Calculated properties

VSiC2 (P3m1), spin-restricted by DFT (PBEsol) -> calculated band gap 0.00 eV
tetragonal lanthanum oxychloride by HSE06@PBE -> calculated band gap 6.39 eV
Ca6As3Br2Cl (P31m) by DFT (PBEsol) -> calculated band gap 1.72 eV
HfZrGe2O8 (C222) by HSE03 -> calculated band gap 4.52 eV